Compound	Space group	Case	Functional	Mean atomic volume [Å^3/atom]
Mn2S2Tl	I4/mmm	-	DFT-PBEsol	17.2
As4GaIn3	R3m	ε_biax = +1.6% in the (0001) plane	DFT-r2SCAN	27.7
CGeRb4S2Si2	Cm	+2.4% uniaxial deformation along [100]	PET-OMAD-S (machine-learned potential)	27.5
N6Nb2Ta3V	P3	-	DFT-PBE	11.2